Computed values

According to LAK on r²SCAN geometries, an O atom (bonded to 2 Ga and 1 Zn; 2.85 Å from the defect) at an O vacancy holding one H (charge -1; as H on metal; the missing O was bonded to 2 Ga and 2 Zn; nearest metals Ga at 1.6 Å, Ga at 2.1 Å, Zn at 2.4 Å, Zn at 3.3 Å and Zn at 3.4 Å) in amorphous Ga-Zn oxide (Ga:Zn = 2:1) (remark: such values missed their lab check; a learned potential made the glass; metals trap two of the electrons; includes a lasting rearrangement of the glass) has an electric quadrupole coupling constant C_Q of the O-17 nucleus of 5.02 MHz. At the harmonic transition-state theory on optB88-vdW//rev-vdW-DF2 level, the Pt(111) surface reaction Cp → cyclo[CCHCHCHCH] + H (all species adsorbed) (remark: the same calculation in rev-vdW-DF2 missed its lab check on barriers) shows a log10 of the forward rate constant in s⁻¹ at 200 °C of -0.5, a log10 of the forward rate constant in s⁻¹ at 300 °C of 2.0, a log10 of the forward rate constant in s⁻¹ at 400 °C of 3.7 and a log10 of the reverse rate constant in s⁻¹ at 300 °C, per site at unit coverages of 8.1. According to harmonic transition-state theory on r²SCAN+rVV10//rev-vdW-DF2, hydrogen loss from adsorbed SiH$_2$Cl$_2$ (SiH$_2$Cl$_2$* → SiHCl$_2$* + H*) on the Si-terminated C54-TiSi$_2$(111) slab carrying 1.7 preadsorbed C$_6$H$_6$/nm² (1.82 nm² cell) (remark: the same calculation in rev-vdW-DF2 missed its lab check on clean surfaces' barriers) has a log10 of the reverse rate constant in s⁻¹ at 300 °C, per site at unit coverages of 8.1 and a log10 of the reactive sticking probability at 300 °C, assuming no blocking by the layer of 0.0. At the HSE06-D3(BJ)//r²SCAN+rVV10 level, the ligand transfer F* + SiCl2(CH3)2 → Cl* + SiFCl(CH3)2, which hands Cl to a top In atom (originally bonded to 3 O and 3 F) on F-terminated bixbyite In$_2$O$_3$(111) (3.4 F nm⁻²) (1.78 nm² cell) (remark: r2SCAN+rVV10 missed its lab check on barriers; a more strongly bound state lies off this path; the reagent may bind far more strongly at the surface's O) shows an effective activation energy E$_a$,eff (largest uphill climb from any state to a later one, desorption included) of 0.79 eV. At the DFT-HSE06 level, the C-Y pair (C$_{\mathrm{Al}}$–Y$_{\mathrm{Al}}$) in corundum (Al$_2$O$_3$) (charge +2, spin 1/2, about C1 symmetry, nucleus: Al with 5 O at 1.80 to 1.95 Å, 1.85 Å from the atom with the most spin) shows a ²⁷Al quadrupolar coupling constant of 6.13 MHz, an asymmetry parameter η of 0.49, a net unpaired spin inside the atomic Voronoi polyhedron of -0.003 electrons, a local s-channel spin population (PAW-sphere projection) of -0.002 electrons and a l = 1 component of the spin population in the atom's PAW sphere of -0.004 electrons. According to DFT-HSE06, interstitial Pd (Pd$_{\mathrm{i}}$) diffusion in m-ZrO$_2$ (path: the lowest for long-range travel within one plane, charge +2) (remark: not checked against measurements) has a lowest principal value of the elastic dipole difference, saddle point minus orientation-averaged ground state (positive = expansive) of -7.4 eV, a ΔP$_2$ (ΔP$_1$ ≤ ΔP$_2$ ≤ ΔP$_3$), principal values of the saddle-point elastic dipole minus the orientation-averaged ground-state dipole, positive = expansive of 9.3 eV and a ΔP$_{max}$, largest principal elastic dipole of the transition state after subtracting the orientation-averaged ground-state dipole (positive for dilatation of the crystal) of 29.3 eV. According to r²SCAN+rVV10, a single Co adatom on the Mo_0.75Ga_0.25 top layer of Mo(110) (remark: the added element's arrangement is assumed) has a minimum adatom–Mo distance at the TS of the lowest-barrier hop of 2.31 Å, a z$_{TS}$ − z$_{top}$(clean) for the lowest-barrier hop of 1.66 Å, a Bader charge at the transition state for the most favourable hop of -0.10 e and a Hirshfeld spin moment (absolute value) of the diffusing adatom at the top of the lowest hopping barrier of 2.07 Bohr magnetons. According to DD-PBE0 on HSE06 geometries, the Si-vacancy pair (Si$_{\mathrm{Ge}}$–v$_{\mathrm{Ge}}$) in rutile GeO$_2$ (charge -2, spin 1, about C1 symmetry, nucleus: O with 2 Ge at 1.90 to 1.91 Å, with the most spin) (remark: the sign means little, as η is near 1) has a ¹⁷O quadrupole coupling constant of -13.4 MHz. According to a collision-limit estimate on CCSD(T)//PBE0-D3(BJ), the gas-phase reaction InMe2(GeH3) → InMe2 + GeH3 (remark: not checked against measurements) has a maximum possible log10 k∞ at 200 °C, k∞ in s⁻¹ of -10.9, a maximum possible log10 k∞ at 300 °C, k∞ in s⁻¹ of -5.9 and a maximum possible log10 k∞ at 400 °C, k∞ in s⁻¹ of -2.4. At the DFT-r2SCAN level, Pca2₁ Hf$_{0.5}$Zr$_{0.5}$O$_2$ with Ca on 3.12% and Ta on 6.25% of the cation sites (stress-free, one quasi-random Zr15Hf14Ta2CaO64 cell, uniform polarization reversal with the polar and spacer layers swapping roles) (remark: not checked against measurements) shows an energy of the switched state referenced to the as-built state, dopants staying on the same sites of 0.4 meV per formula unit and a spontaneous polarisation along c, taken as half the switched charge of 52.0 μC/cm². At the G0W0@ωB97X-D3(BJ)//ωB97X-D3(BJ) level, gaseous SnMeCl3 (name: trichloro(methyl)tin) shows an E$_B$ of occupied level 1 (numbered from the HOMO, degenerate levels grouped) of 11.5 eV. At the HISS + one-dimensional multiphonon theory with HSE06 coupling level, interstitial H in zinc-blende ZnS (net spin 1 μB at charge 0 and 0 μB at charge -1) (remark: one charge is never the lowest (negative U); other routes probably dominate; such values missed their lab check badly, and real capture can be far faster) shows a hole-capture cross section of the -1 charge state at 300 K, direct multiphonon process of 4.9e-20 cm². According to PBE0-D3(BJ)//ωB97X-D3(BJ), the reactant complex of the gas-phase protolysis WCl5 + PH3 → W(PH2)Cl4 + HCl (doublet) (remark: not checked against measurements; strong spin-orbit coupling is left out) has a H$_{rel}$ (298 K, separated reactants as zero) of -78.4 kJ/mol. At the RPBE//r²SCAN+rVV10 level, the reaction Ga* + 3 Hdmae(g) → Ga vacancy holding 3 H + Ga(dmae)3(g) (dmae = 2-dimethylaminoethoxide) at a top Ga atom (originally bonded to 3 O) on clean (010)-oriented β-Ga$_2$O$_3$ slab (1.37 nm² cell) (remark: r2SCAN+rVV10 missed its lab check on which materials etch; the surface is metastable, as it has a lower form) shows an overall reaction energy per atom removed of -2.35 eV. According to optB86b-vdW on r²SCAN geometries, an additional atom of vanadium in Ni3 Si1 (Pm$\bar{3}$m) (having taken the site of one Ni, which it pushed off) has a local magnetic moment on V of 0 Bohr magnetons. According to r²SCAN+rVV10, a single In adatom on Os(0001) (remark: this method missed its lab check on metal adatoms) has an adsorption energy relative to the free atom (negative = bound) of -3.511 eV. According to PBE0-D3(BJ)//ωB97X-D3(BJ), the ligand-exchange pathway from NbI$_5$ + BCl$_3$ to NbClI$_4$ + BCl$_2$I in the gas phase (remark: not checked against measurements) has an enthalpy change from reactants to products at 298 K of 21.3 kJ/mol. At the rev-vdW-DF2 level, the reaction Al(N(CH3)2)* + H* → Al* + HN(CH3)2* on Al/Ru-terminated RuAl(110) (remark: this method missed its lab check; the saddle is only one stage's, and another may be higher; DFT didn't follow the whole path) shows an E$_a$ relative to separately adsorbed reactants of 1.27 eV. According to PBEsol (partly with r²SCAN force constants) + T-matrix and Boltzmann transport, Pb substituting for In in Ga1 In1 O4 Zn1 (R3m) (ordered model, charge +1, no free-carrier scattering, 1e20 defects/cm³) (remark: the same calculation in r2SCAN missed its lab check on dopants that give free carriers; the real, disordered material conducts heat much less well) has an average defect scattering rate of 0.5 THz phonons from mass contrast alone of 0.012 ns⁻¹, an average defect scattering rate of 1 THz phonons from mass contrast alone of 0.22 ns⁻¹, an average defect scattering rate of 1.5 THz phonons from mass contrast alone of 1.6 ns⁻¹, an average defect scattering rate of 2 THz phonons from mass contrast alone of 31 ns⁻¹, an average defect scattering rate of 3 THz phonons from mass contrast alone of 25 ns⁻¹ and an average defect scattering rate of 4 THz phonons from mass contrast alone of 26 ns⁻¹. According to DFT-r2SCAN, C1 Zr1 (Fm$\bar{3}$m) (in shear on (110) along [1-10], other stresses relaxed) has a G (small strain) of 180 GPa. According to RPBE on r²SCAN geometries, one impact of a neutral 15 eV Ar atom on initially bare W(110), after adding 14.2 F per nm² (incident along the normal, on a line that passes 1.68 Å from F 1.6 Å above the top and 1.37 Å from F 1.3 Å above the top, slab at 0 K, at the moment of the greatest force on the projectile) (remark: not checked against measurements; one trajectory, not a mean) has an E$_{pot}$ relative to the resting slab plus the isolated projectile of 9.88 eV. At the PBE0-D3(BJ) on r²SCAN+rVV10 geometries level, one H2 molecule in WO$_3$ (amorphous) (at one cell's lowest site, centred 2.89 Å from the nearest atom of the undisturbed glass, closest contact H to O 2.65 Å) (remark: not checked against measurements; a learned potential made the glass; its cells are open ones, with large voids) shows a solution energy (relative to the free gas, negative if bound) of -0.14 eV. According to HSE06 on r²SCAN geometries, interstitial arsenic atom at a 30° Shockley partial dislocation in Si (Fd$\bar{3}$m) (Burgers vector 1/6⟨112⟩, line along ⟨110⟩, glide plane (111), core structure: glide set, with its core atoms paired along the line, one defect per 15.4 Å of line) (remark: the same calculation in r2SCAN missed its lab check) has a binding energy to the dislocation in charge state 0 (positive = attractive) of 2.07 eV and a binding energy to the dislocation in charge state -1 (positive = attractive) of 2.17 eV. At the HSE06 on r²SCAN geometries level, a Zn atom (bonded to 4 O at 1.89 to 2.07 Å) in a-InZnO (In:Zn = 1:3) (defect-free, quenched sample 5) (remark: such values missed their lab check; a learned potential made the glass; the sign means little, as η is near 1) shows a C_Q(⁶⁷Zn) of 19.9 MHz.